pristine aluminum (111) substrate, Ru atom (in O3Ru; bonded to 3 O, and to Al of the surface) of reacted RuO4 (split into O3Ru (on Al) and O (on Al)), adsorption density 0.91 nm⁻²
functional: RPBE ΔSCF on r²SCAN+rVV10 geometries
remark: not checked against measurements; other products may be lower; less sure for a transition metal in a compound
EB(Ru 3d5/2) + Φ(adsorbate-free surface) − EB(Ru 3d5/2 of Ru bonded to 4 O in gas-phase RuO₄): -10.52 eV

H–Si(110) (one Si–H bond per top-layer atom), Ru atom (in HO4Ru; bonded to H and 4 O, and to 2 Si of the surface) of reacted RuO4 (split into HO3Ru (with H from the slab, on Si) and O (on Si)), adsorption density 0.80 nm⁻²
functional: HSE06 ΔSCF on r²SCAN+rVV10 geometries
remark: not checked against measurements; other products may be lower; less sure for a transition metal in a compound
ruthenium 3d5/2 core-electron binding energy shift (ΔCEBE) from Ru bonded to 4 O in gaseous RuO₄: -10.80 eV

hydroxylated α-Al₂O₃ (0001) facet with bridge-bonded OH at a surface concentration of 15.3/nm², Ru atom (in C5H5Ru; bonded to 5 C, and to 3 O of the surface) of the adsorbed product of the step O-H* + RuCp2 → O-Ru(C5H5)* + CpH, adsorption density 0.73 nm⁻²
functional: PBEsol ΔSCF on r²SCAN+rVV10 geometries
remark: not checked against measurements; the product may have lower forms; less sure for a transition metal in a compound
core-level Ru 3d5/2 binding-energy shift (relative to Ru bonded to 10 C in gaseous RuCp2): -1.05 eV

bare GaAs(110) surface, Ru atom (bonded to 4 O, and to As of the surface) of intact adsorbed RuO4, adsorption density 0.74 nm⁻²
functional: PBEsol ΔSCF on r²SCAN+rVV10 geometries
remark: not checked against measurements; partly dissociated, with a bond stretched by over 18%; a bond of the surface opens; less sure, as electrons probably drifted into a level that the hole pulls down; less sure for a transition metal in a compound
ruthenium 3d5/2 core-electron binding energy shift (ΔCEBE) from Ru bonded to 4 O in gaseous RuO₄: -7.04 eV

bare GaN(101̄0) surface, Ru atom (in O4Ru; bonded to 4 O, and to N of the surface) of reacted RuO4 (split into O3Ru (on Ga and N) and O (on Ga)), adsorption density 1.01 nm⁻²
functional: HSE06 ΔSCF on r²SCAN+rVV10 geometries
remark: not checked against measurements; other products may be lower; less sure, as electrons probably drifted into a level that the hole pulls down; less sure for a transition metal in a compound
ruthenium 3d5/2 core-electron binding energy shift (ΔCEBE) from Ru bonded to 4 O in gaseous RuO₄: -6.59 eV

bare InP(110) surface, Ru atom (bonded to 4 O) of intact adsorbed RuO4, adsorption density 0.68 nm⁻²
functional: r²SCAN ΔSCF on r²SCAN+rVV10 geometries
remark: not checked against measurements; partly dissociated, with a bond stretched by over 18%; at best metastable, as a reacted form is lower; less sure, as electrons probably drifted into a level that the hole pulls down; less sure for a transition metal in a compound
ruthenium 3d5/2 core-electron binding energy shift (ΔCEBE) from Ru bonded to 4 O in gaseous RuO₄: -8.71 eV
final-state component ΔE_final of the Ru 3d5/2 shift from Ru bonded to 4 O in RuO₄ gas: -3.44 eV

bare θ-TaN(0001), ending in Ta, Ru atom (bonded to 3 Ta of the surface) of reacted RuO4 (split into Ru (on Ta) and 4 × O (on Ta)), adsorption density 1.12 nm⁻²
functional: r²SCAN ΔSCF on r²SCAN+rVV10 geometries
remark: not checked against measurements; the surface is metastable, as it has a lower form; other products may be lower; less sure for a transition metal in a compound
EB(Ru 3d5/2) + Φ(adsorbate-free surface) − EB(Ru 3d5/2 of Ru bonded to 4 O in gas-phase RuO₄): -11.31 eV
initial-state Ru 3d5/2 binding energy shift (vs. Ru bound to 4 O in gaseous RuO₄, work function of the adsorbate-free surface added): -7.14 eV
final-state (FS) term of the Ru 3d5/2 CLS (ref. Ru bound to 4 O in RuO₄ gas, adsorbate-free surface WF added): -4.17 eV